DFT results

Fe₂NiPt [Pmmm] by r²SCAN → magnetization 1.64 T, spin polarization ratio at the Fermi level -56 % [lab value: Fe2NiPt (L1_0, P4/mmm): saturation magnetisation = 1.66 T (film on MgO, nominal 25 at.% Ni, SQUID magnetometry)]